First-principles data

DFT-LDA gives beryllium- and hafnium-codoped wurtzite GaN, with 4.17% and 4.17% of cation sites occupied, respectively (0 GPa, Ga44Be2Hf2N48 quasirandom supercell, single configuration) (remark: not checked against measurements) a longitudinal acoustic velocity along c (open circuit) of 7.80 km s⁻¹.